DFT results

- CH<sub>2</sub>CH(O)CHC* + O* → CHCH(O)CHC* + OH* on Ir(111): harmonic transition-state theory on RPBE//rev-vdW-DF2 (remark: a much lower path may exist) log10 k<sub>fwd</sub> (s⁻¹ per site, unit coverages) at 200 °C -1.2, log10 k<sub>fwd</sub> (s⁻¹ per site, unit coverages) at 300 °C 1.3, log10 k<sub>fwd</sub> (s⁻¹ per site, unit coverages) at 400 °C 3.1, log10 k<sub>b</sub> (s⁻¹ per site, unit coverages) at 300 °C 6.5
- α-cristobalite SiO<sub>2</sub>(101) slab with single (Q3) silanols at a coverage of 4.9 nm⁻², C atom (in C8H13HfO; bonded to 3 C and Hf) of the adsorbed product of the step O-H* + Hf(MeCp)2Me(OMe) → O-Hf(MeCp)Me(OMe)* + MeCpH, surface concentration Γ = 0.61 nm⁻²: PBEsol ΔSCF on r2SCAN+rVV10 geometries (remark: not checked against measurements; the product may have lower forms) core-level C 1s binding-energy shift (relative to C bonded to 3 C and Hf in gaseous Hf(MeCp)2Me(OMe)) 0.33 eV
- the reaction CH3CH2I* → CH2CH2I* + H* on Ru(0001) precovered with 1.9 (EtCp) per nm², 1.59 nm² cell: r2SCAN+rVV10//rev-vdW-DF2 (remark: the same calculation in rev-vdW-DF2 missed its lab check on clean surfaces' barriers; any barrier to entering the layer is left out; the saddle is mainly another motion than the bond's breaking; a reactant or product has no intact minimum; further bonds break past the saddle) apparent activation energy relative to the gas-phase reactant -1.29 eV
- ZnF<sub>2</sub>(a) → ZnF(a) + F(a) on the Rh(111) facet: RPBE//rev-vdW-DF2 (remark: this method puts whole depositions too far uphill) ΔE<sub>r</sub> (each adsorbed species calculated separately) 0.02 eV
- H interstitial in amorphous In-Ga-O (In:Ga = 1:2), structure 1, 180 atoms per cell: DD-PBE0 (remark: a learned potential made the glass; the activation energy is too high, to judge by measurements; the highest saddle's energy is only estimated) macroscopic migration barrier, highest saddle on the easiest long-range path minus deepest-site energy, q = +1 1.51 eV
- a-InGaZnO (In:Ga:Zn = 10:1:1), O atom (bonded to 2 In and 1 Zn; 1.83 Å from the defect) at interstitial H (charge -1; as a hydroxyl; nearest metals In at 2.5 Å, In at 2.8 Å, In at 2.8 Å, Ga at 2.8 Å and Zn at 2.9 Å): r2SCAN (remark: not checked against measurements; a learned potential made the glass; it may ionize in a larger cell; metals trap two of the electrons, and in HSE06 such forms are almost never as stable as charge +1; includes a lasting rearrangement of the glass; without the cell's charged background, about 0.2 eV higher per unit of positive charge; with the core hole its sign may differ) initial-state oxygen 1s core-electron binding energy minus its mean value in the film without defects -0.04 eV, initial-state O 1s core-level shift (CLS) from the same atom's binding energy in the pristine structure 0.19 eV
- a-InGaZnO<sub>4</sub> (cooling rate 3 K/ps), Ga atom (neighbours O at 1.83, 1.84 and 1.88 Å; nearest metal Zn at 2.97 Å; 1.6 Å from the defect) with the most spin in its sphere at an O vacancy (charge +1; the missing O was bonded to 2 Ga and 1 Zn; nearest metals Ga at 1.6 Å, Zn at 1.7 Å, Ga at 2.1 Å, Zn at 3.6 Å and Zn at 3.6 Å): HSE06 on r2SCAN geometries (remark: a learned potential made the glass; this form is never the stable one in HSE06) s-orbital spin population in the atom's PAW sphere 0.080 electrons, l = 1 projected spin population in the atom's PAW augmentation sphere 0.108 electrons, spin-up minus spin-down d occupation in the atom's PAW sphere 0.011 electrons
- diffusion of the Mo vacancy in bulk C11b MoSi2: r2SCAN (remark: not checked against measurements) energy barrier for migration 5.90 eV
- gas-phase reaction SbF3 + H2O → SbF2(OH) + HF: PBE0-D3(BJ) (remark: not checked against measurements) ΔH(298 K) of reaction 25.6 kJ/mol, ΔS of reaction at T = 298 K and p = 1 bar 3 J/(mol K)
- step in which adsorbed RhF₆ and adsorbed AlCl₃ react to give adsorbed RhF₅ and adsorbed AlCl₃F on Al/Rh-terminated RhAl(110): harmonic transition-state theory on optB88-vdW//rev-vdW-DF2 (remark: the same calculation in rev-vdW-DF2 missed its lab check on barriers; only an estimate, as no saddle converged) log10 k<sub>b</sub> (s⁻¹ per site, unit coverages) at 300 °C -22.4
- 3C-SiC, Ru at the Si position: HSE06 emission linewidth at 300 K for electron capture by the +1 charge state 0.36 eV
- fcc Cu, Pd at a substitutional site: PBEsol (remark: this method missed its lab check) change in defect formation energy at -1.5% volumetric strain under hydrostatic deformation 62 meV, change in defect formation energy at +1.5% volumetric strain under hydrostatic deformation -58 meV, change in defect formation energy at -2% biaxial strain in the (111) plane 123 meV, change in defect formation energy at +2% biaxial strain in the (111) plane -82 meV, ΔE<sub>f</sub> at -1% strain under uniaxial stress along [100] 8 meV, ΔE<sub>f</sub> at +1% strain under uniaxial stress along [100] -5 meV
- gas-phase reaction [InCl2(OH)]2 → 2 InCl2(OH): ωB97M-V//PBE0-D3(BJ) (remark: not checked against measurements) ΔH_298K of dissociation 222.8 kJ/mol, Gibbs energy change on reaction at 298 K and 1 bar 162 kJ/mol, Gibbs energy change on reaction at 500 K and 1 bar 118 kJ/mol, Gibbs energy change on reaction at 700 K and 1 bar 74 kJ/mol
- isolated Tc⁰–Hg⁰ atom pair, lowest state found, referenced to the free atoms: scalar-relativistic CCSD(T) (remark: not checked against measurements) E<sub>int</sub> at R = 1.5 Å 35.92 eV, E<sub>int</sub> at R = 1.6 Å 24.88 eV, E<sub>int</sub> at R = 1.8 Å 11.52 eV, E<sub>int</sub> at R = 2 Å 5.196 eV, E<sub>int</sub> at R = 2.2 Å 2.153 eV, E<sub>int</sub> at R = 2.4 Å 0.851 eV
- TaCoSi (Pnma), r2SCAN structure, axes b < a < c: r2SCAN ballistic conductance per unit area across the (001) plane 0.130 ×10¹⁵ S/m², ballistic conductance per unit area across the (100) plane 0.113 ×10¹⁵ S/m², ballistic conductance per unit area across the (010) plane 0.165 ×10¹⁵ S/m², ballistic conductance per unit area across the (110) plane 0.154 ×10¹⁵ S/m², ballistic conductance per unit area across the (101) plane 0.122 ×10¹⁵ S/m², ballistic conductance per unit area across the (011) plane 0.158 ×10¹⁵ S/m²
- Si0.5Ge0.5(100), with OH on each dimer's Si and H on its Ge, on alternate sides of the row, reaction Ge-H* + aniline → Ge-NHPh* + H2, 1.22 nm² cell: r2SCAN+rVV10 (remark: one random arrangement of the alloy) newly formed N-Ge bond length in the product 1.90 Å
- slab model of the antipolar orthorhombic Pbca HfO<sub>2</sub> (011) surface (free-standing, 8 cation layers), Miller indices referred to a 10.0 × 5.2 × 5.0 Å cell, 3 H<sub>2</sub>O adsorbed per 72 Å² surface cell on each side: one-shot HSE06 on r2SCAN+rVV10 orbitals and geometries (remark: not checked against measurements; sensitive to the arrangement of H; the k-mesh can miss a band edge) EA (bulk band edge, mean of both faces) 1.58 eV
- α-PbO<sub>2</sub>-type TiO<sub>2</sub> supercell (8 formula units) containing 2 Al on the Ti sublattice and 1 oxygen vacancy, most stable of the configurations tested, unstressed, P1 space group: r2SCAN+rVV10 (remark: not checked against measurements; a lower form of the α-PbO2-type cell exists; the α-PbO2-type cell's phonons weren't tested) shortest lattice parameter 4.506 Å, intermediate lattice parameter 4.872 Å, largest lattice constant 5.449 Å, formula unit volume V<sub>fu</sub> 29.87 Å^3, greatest distance of any atom from its ideal site 0.42 Å
- β-ZrF4(100), reaction ZrBr3* + F* → Zr vacancy + ZrFBr3(g) at a top Zr atom (originally bonded to 6 F), 1.54 nm² cell: HSE06-D3(BJ)//r2SCAN+rVV10 (remark: not checked against measurements; a state may be metastable) desorption energy of the volatile etch product 2.59 eV
- AlCl3 adsorbed on Al-terminated RuAl(100) precovered with 3.1 (Cp) per nm², 1.61 nm² cell: optB88-vdW//rev-vdW-DF2 (remark: the same calculation in rev-vdW-DF2 missed its lab check on clean surfaces; an adsorbed state may be short-lived) adsorption energy E<sub>ads</sub> (negative = bound) -1.34 eV
- α-PbO2-type TiO2 with 1 Y for Ti and 1 Ta for Ti in 8 formula units, lowest arrangement found, stress-free, space group C2: HSE06 on r2SCAN+rVV10 geometries (remark: not checked against measurements; the α-PbO2-type cell is partly reconstructed; the α-PbO2-type cell's phonons weren't tested) computed bandgap energy 4.39 eV
- β-Si<sub>3</sub>N<sub>4</sub>(10-10) surface with 4.5 NH<sub>2</sub>/nm² and 4.5 NH/nm², reaction NH2* + HCOOH → O2CH* + NH3 (surface group's replacement), 1.32 nm² surface cell: transition-state theory on ωB97M-V//r2SCAN+rVV10 with a CCSD(T) cluster correction (remark: not checked against measurements; a barrierless path may exist) common logarithm of the rate constant in s⁻¹ for the adsorbed reactant to cross the barrier at 300 °C 2.7, common logarithm of the rate constant in s⁻¹ for the adsorbed reactant to cross the barrier at 400 °C 4.1
- Pca2_1 ZrO<sub>2</sub> (111) slab in vacuum (5 cation layers), polar axis along c, each face with 1 × (2 N substituted for 3 O) per 46 Å² surface cell: r2SCAN+rVV10 (remark: not checked against measurements) parent-crystal ΔE vs. bulk monoclinic (P21/c) 34.8 meV per cation
- oxidation of the Ge–Si bond in Ge(SiH<sub>3</sub>)(OH)<sub>2</sub>-SiH<sub>3</sub> (a cluster model of SiGe) by aqueous H<sub>2</sub>O<sub>2</sub> in the presence of H<sub>3</sub>O⁺, 3 additional explicit water molecules, 1 M preassociated etchant, stepwise oxidation: LC-ωPBE-D3(BJ)/SMD//B3LYP-D4 (remark: this method missed its lab check; in ωB97M-V/SMD it lies below a neighboring minimum, so is no barrier from that side) ΔG(separated reactants → TS1) for Si-O formation with 2 H transfers at 25 °C 72.5 kJ/mol
- monoclinic P21/c Hf<sub>0.5</sub>Zr<sub>0.5</sub>O<sub>2</sub> co-doped with Y (12.5%) and Ta (12.5%) on the cation sublattice, σ = 0, single SQS configuration, Hf<sub>12</sub>Zr<sub>12</sub>Y<sub>4</sub>Ta<sub>4</sub>O<sub>64</sub>: r2SCAN+rVV10 mass per unit volume 7.949 g/cm3, effective polar-mode frequency 337 cm⁻¹
- NiSi<sub>2</sub> (Fm-3m), freestanding NW (wire axis ∥ [110], D = 1.97 nm), 89 atoms per unit cell, composition Ni<sub>30</sub>Si<sub>59</sub>, T = 300 K, transport along the wire axis: PBEsol on rescaled r2SCAN geometries (remark: not checked against measurements; the k-mesh may miscount a channel) G<sub>ball</sub> (ΔE<sub>F</sub> = -0.2 eV) 18.3 G₀, G<sub>ball</sub> (ΔE<sub>F</sub> = -0.1 eV) 20.2 G₀, G<sub>ball</sub> (ΔE<sub>F</sub> = +0.1 eV) 18.7 G₀, G<sub>ball</sub> (ΔE<sub>F</sub> = +0.2 eV) 22.2 G₀
- a-GaZnO (Ga:Zn = 1:2), O atom (bonded to 2 Ga and 1 Zn at 1.81 to 1.99 Å) (the lower in coupling of 2 such), melt-quench model no. 1, without defects: LAK on r2SCAN geometries (remark: such values missed their lab check; a learned potential made the glass) ¹⁷O quadrupole coupling C_Q (eQV_zz/h) 4.57 MHz
- an isolated pair of neutral Sb and I atoms, lowest electronic state found, relative to the separate atoms: scalar-relativistic LDA (remark: not checked against measurements) E<sub>int</sub> at R = 1.4 Å 61.22 eV, E<sub>int</sub> at R = 1.5 Å 41.43 eV, E<sub>int</sub> at R = 1.6 Å 27.60 eV, E<sub>int</sub> at R = 1.8 Å 10.94 eV, E<sub>int</sub> at R = 2 Å 2.736 eV, E<sub>int</sub> at R = 2.2 Å -1.101 eV
- C54 TiSi2 (Fddd), Ag on Ti's site: PBEsol (remark: not checked against measurements) relaxation volume 3.6 Å^3, dE_f/dε for biaxial strain in the (001) plane, tension positive -38 meV/%, slope of defect formation energy vs. axial tensile strain, uniaxial stress in the [100] direction 7 meV/%
- a-InGaZnO (In:Ga:Zn = 4:1:1), O atom (bonded to 3 In and 1 Zn; 3.38 Å from the defect) (the lower in shift of 2 such) at interstitial H (charge +1; as a hydroxyl; nearest metals In at 2.3 Å, In at 2.6 Å, Zn at 2.6 Å, In at 2.6 Å and In at 2.8 Å): r2SCAN (remark: not checked against measurements; a learned potential made the glass; without the cell's charged background, about 0.2 eV higher per unit of positive charge; with the core hole its sign may differ) initial-state oxygen 1s core-electron binding energy minus its mean value in the film without defects 0.17 eV, initial-state O 1s core-level shift (CLS) from the same atom's binding energy in the pristine structure 0.02 eV
- α-AlF<sub>3</sub> (11-20) surface, top Al atom (originally bonded to 5 F) carrying 2 CH3 (the surface has 2 F fewer), 1.39 nm² surface cell: r2SCAN+rVV10 (remark: a state may be metastable) Bader charge on Al 2.47 e, total net charge on the ligands (Bader) -1.49 e, outward movement of the Al atom 0.92 Å, minimum bond length of the Al atom to the surface 1.85 Å, N<sub>b</sub>(Al–surface), remaining 2
- reaction Mo(PhEt)2* → Mo(cyclo[C(CHCH3)CHCHCHCHCH])(PhEt)* + H* on Mo(110) precovered with 1.1 PhEt per nm², 1.75 nm² cell, PhEt: ethylbenzene: harmonic transition-state theory on RPBE//rev-vdW-DF2 (remark: any barrier to entering the layer is left out; may be too fast, as any rise to the separated fragments isn't counted) log10 of the probability of reaction per impinging gas molecule at 300 °C, provided the layer does not block it -15.9